Simulation summary

## Si4O5N2 on (001)-oriented Si, Si atom (bonded to 4 O at 1.62 to 1.63 Å; 1.8 Å from the defect's centre; 4.2 Å into the amorphous Si4O5N2 from the interface) at an N vacancy (charge 0; spin moment 1 μB; 3.0 Å into the amorphous Si4O5N2 from the interface) in a stack
PBEsol ΔSCF on HSE06 geometries results
remark: atoms' shifts narrowly missed their lab check; one small model of the interface; atoms move off their sites; the frozen core made Si's shifts 12% too large in test molecules
Si 2p chemical shift due to initial-state effects, relative to the same atom in the defect-free system: 0.05 eV
core-hole screening contribution to the Si 2p shift with respect to the same atom in the absence of the defect: 0.10 eV